Calculated properties

formula & space group & theory & result \\
\hline
Co2Ni3Pt3Al4 & Pm & DFT-r2SCAN & near-Fermi-level density of states (DOS, window half-width ≈ 0.4 eV) 0.573 states/eV per atom; spin polarization near E$_{F}$ -29.69 %; maximum local spin moment 1.830 Bohr magnetons \\
ZrTiS3Se & Cm & DFT (LDA) & near-Fermi-level density of states (DOS, window half-width ≈ 0.4 eV) 0.228 states/eV per atom \\